Computed values

When Ge on Al's site near the interface of amorphous Al2O3 on amorphous InGa3Zn2O8 (0.1 Å into the amorphous InGa3Zn2O8 from interface 1, at a site bonded to 5 O) is calculated with DFT-r2SCAN (remark: one site in one model; shallow levels aren't counted), the equilibrium charge state over the entire bandgap of amorphous InGa3Zn2O8 is 1 e.